With HSE06, we obtain for Si substituting for Ga (site 1 of 2) in Ga4Al2P3As3 in P-4m2 (1 in 16) (remark: doubtful) a substitutional energy of 1.8 eV.

With vdW-DF, we obtain for In replacing Mg in BaMgGa in No. 129 (1 in every 8 substituted) (remark: doubtful: it includes the strain energy of another functional's geometry) a substitutional energy of -0.3 eV.

Calculations on Al substituting for Si (3-fold site) in CeCoSi2 in Cmcm (1 in 16) with r²SCAN yield a substitutional energy of 0.9 eV.

Calculations on Cr substituting for Nb in Ta2NbSb in P42/mmc (1 in 8) with PET-OMat-S (machine-learned potential) yield a substitutional energy of 1.0 eV.

Calculations on Sr replacing Nb (site 1 of 3) in niobium diselenide in No. 187 (1 in every 12 substituted) with OFR2 (remark: doubtful: it includes the strain energy of another functional's geometry) yield a substitutional energy of 0.4 eV.

Calculations on In replacing Ag in Au4Ag in No. 139 (1 in every 5 substituted) with HSE06 (remark: doubtful) yield a substitutional energy of -0.5 eV.

Calculations on Ge replacing In in TaRu2In in No. 123 (1 in every 8 substituted) with r²SCAN yield a substitutional energy of 0.7 eV.

With rVV10, we obtain for Bi replacing Hf in HfAt4 in No. 2 (1 in every 6 substituted) a substitutional energy of 2.3 eV.